Computed values

[G₀W₀@HSE06 with spin-orbit coupling] GeAs4Te7 (P-3m1): signed inversion gap at the G0W0 level (negative when bands are inverted) = 0.41 eV, G₀W₀ margin of the topological class = 0.41 eV
[G₀W₀@HSE06 with spin-orbit coupling] MoGe2 (Pnma): signed inversion gap at the G0W0 level (negative when bands are inverted) = -0.88 eV, G₀W₀ margin of the topological class = 0.15 eV
[G₀W₀@HSE06 with spin-orbit coupling] Rb2SiAs2 (Ibam): signed inversion gap at the G0W0 level (negative when bands are inverted) = 3.06 eV, G₀W₀ margin of the topological class = 3.06 eV
[G₀W₀@HSE06 with spin-orbit coupling] ZnCs2Te (Fm-3m): signed inversion gap at the G0W0 level (negative when bands are inverted) = 3.37 eV, G₀W₀ margin of the topological class = 3.37 eV